Computed values

formula & symmetry & case & method & remark & result \\
\hline
Cs2MgFeC6N6 & Fm-3m & B substituting for C, 1 in 12 & r²SCAN+rVV10 & - & cell spin magnetic moment 1 Bohr magnetons; maximum local spin moment 0.839 Bohr magnetons \\
thallium monotelluride & C2/c, monoclinic & Cd_Tl, 1 in 16 & HSE06 hybrid DFT & doubtful & density of states within about 0.4 eV of the Fermi energy 0.127 states/eV per atom \\
RbScGaF7 & Amm2, orthorhombic & - & DFT (PBEsol) & - & mean atomic volume 13.4 Å^3/atom \\
Rb5H3Cl2 & C2/m, monoclinic & (010) facet, 8.7 Å film & HSE06 hybrid DFT & - & film thickness measured between the outermost atomic centers 7.096 Å; min. internuclear distance 2.835 Å \\